Simulation summary

compound, theory, remark, result, measured
tetragonal MoSi2(001)/cubic CaO(100), r2SCAN+rVV10 with HSE06 band edges, this method failed a lab check: a barrier's change between two metals on one substrate, electron barrier 1.99 eV; hole barrier 3.32 eV, -
RhGe on InAs(001), r2SCAN with HSE06 band edges, this method failed a lab check: a barrier's change between two contacts on one III–V crystal; this method failed a lab check: a barrier's change between two nitrides or other such compounds on Si or Ge, electron barrier -0.318 eV; hole barrier 0.567 eV, -
Ru/Si(100) interface, r2SCAN with HSE06 band edges, -, electron barrier 0.577 eV; hole barrier 0.542 eV, "Ru on Si: Schottky barrier for electrons 0.76 eV (300 K, n-type; average where reported values spread)"
hexagonal Hf(10-11)/orthorhombic SrSnO3(001), r2SCAN+rVV10 with HSE06 band edges, this method failed a lab check: a barrier's change between two metals on one substrate, electron barrier -0.444 eV; hole barrier 4.02 eV, -
Y3Si5 on InAlP2(001), r2SCAN with HSE06 band edges, this method failed a lab check: a barrier's change between two contacts on one III–V crystal; this method failed a lab check: a barrier's change between two nitrides or other such compounds on Si or Ge, electron barrier 1.08 eV; hole barrier 1.15 eV, -
cubic Fe(110)/zinc-blende AlSb(110), r2SCAN+rVV10 with HSE06 band edges, this method failed a lab check: a barrier's change between two metals on one substrate, electron barrier 0.826 eV; hole barrier 0.728 eV, -
TiN/Si(110) interface, r2SCAN with HSE06 band edges, this method failed a lab check: a barrier's change between two nitrides or other such compounds on Si or Ge, electron barrier 0.421 eV; hole barrier 0.698 eV, "TiN on Si: Schottky barrier for electrons 0.55 eV ((100) face, n-type, polycrystalline contact, I-V), Schottky barrier for holes 0.57 eV ((111) face, p-type, I-V)"
"hexagonal ScB2(0001)/cubic HfO2(111), fit 2", r2SCAN+rVV10 with HSE06 band edges, this method failed a lab check: a barrier's change between two metals on one substrate, electron barrier 0.841 eV; hole barrier 4.59 eV, -
"tetragonal TaO2(100)/trigonal MgI2(01-11), fit 3", r2SCAN+rVV10 with HSE06 band edges, this method failed a lab check: a barrier's change between two metals on one substrate, electron barrier 1.99 eV; hole barrier 2.15 eV, -
cubic VN(100)/cubic BaZrO3(100), r2SCAN+rVV10 with HSE06 band edges, this method failed a lab check: a barrier's change between two metals on one substrate, electron barrier 0.943 eV; hole barrier 3.74 eV, -
Fm-3m Pt(111) on P42/nmc HfO2(101), r2SCAN+rVV10 with HSE06 band edges, this method failed a lab check: a barrier's change between two metals on one substrate, electron barrier 3.27 eV; hole barrier 3.03 eV, "Pt on HfO2: Schottky barrier for electrons 3.3 eV (film, from band gap minus valence band offset, XPS), Schottky barrier for holes 2.8 eV (film, valence band top relative to Pt Fermi level, XPS)"
orthorhombic Cu2SnTe3(010)/rock-salt MgO(100), r2SCAN+rVV10 with HSE06 band edges, this method failed a lab check: a barrier's change between two metals on one substrate, electron barrier 4.68 eV; hole barrier 2.01 eV, -
C15 YNi2(110)/cubic BaZrO3(110), r2SCAN+rVV10 with HSE06 band edges, this method failed a lab check: a barrier's change between two metals on one substrate, electron barrier 0.688 eV; hole barrier 3.99 eV, -
amorphous Sc0.8Hf0.2O1.6/4H-SiC, r2SCAN with hybrid band edges, a learned potential made the glass; this method failed a lab check: barrier for electrons, electron barrier 0.547 eV, -
rhombohedral Pt3Te4(0001)/trigonal MgBr2(0001), r2SCAN+rVV10 with HSE06 band edges, this method failed a lab check: a barrier's change between two metals on one substrate, electron barrier 2.19 eV; hole barrier 3.27 eV, -
I4/mmm WSi2(110) on P-4m2 Si3Ge(110) [diamond structure (100)], r2SCAN+rVV10 with HSE06 band edges, this method failed a lab check: a barrier's change between two metals on one substrate, electron barrier 0.400 eV; hole barrier 0.425 eV, -
TiC on InP(001), r2SCAN with HSE06 band edges, this method failed a lab check: a barrier's change between two contacts on one III–V crystal; this method failed a lab check: a barrier's change between two nitrides or other such compounds on Si or Ge, electron barrier 0.134 eV; hole barrier 1.20 eV, -
1T'-MoTe2(001)/zinc-blende ZnTe(110), r2SCAN+rVV10 with HSE06 band edges, this method failed a lab check: a barrier's change between two metals on one substrate, electron barrier 1.43 eV; hole barrier 0.603 eV, -
hexagonal Ti3Se4(10-10)/cubic NaBr(110), r2SCAN+rVV10 with HSE06 band edges, this method failed a lab check: a barrier's change between two metals on one substrate, electron barrier 0.779 eV; hole barrier 4.56 eV, -
monolayer InSe on Au(111), r2SCAN+rVV10 with HSE06 band edges, "this method failed a lab check: a barrier's change between two contacts, against spectra", electron barrier 0.448 eV; hole barrier 1.96 eV, -
tetragonal Ba2Nb5O9(001)/cubic CaSe(100), r2SCAN+rVV10 with HSE06 band edges, this method failed a lab check: a barrier's change between two metals on one substrate, electron barrier 1.59 eV; hole barrier 1.25 eV, -
amorphous Ca2Sc2O5/GaN, r2SCAN with hybrid band edges, a learned potential made the glass; this method failed a lab check: barrier for electrons, electron barrier 1.50 eV, -
1L WSe2/Ti(11-20), r2SCAN+rVV10 with HSE06 band edges, "the sheet didn't stay whole; this method failed a lab check: a barrier's change between two contacts, against spectra", electron barrier 0.669 eV; hole barrier 1.08 eV, -
amorphous Al0.9Y0.1O1.5/4H-SiC, r2SCAN with hybrid band edges, a learned potential made the glass; this method failed a lab check: barrier for electrons, electron barrier 0.929 eV, -